1. TiNiSi2 (space group Pmmm), Nb substituting for Ti, 1 in 8: r2SCAN (remark: doubtful: it includes the strain energy of another functional's geometry) substitution energy 0.60 eV
2. trigonal ordered In0.5Ga0.5As0.5Sb0.5 (space group P3m1), (11-20) surface, 8.6 Å film: PBEsol electron affinity 3.86 eV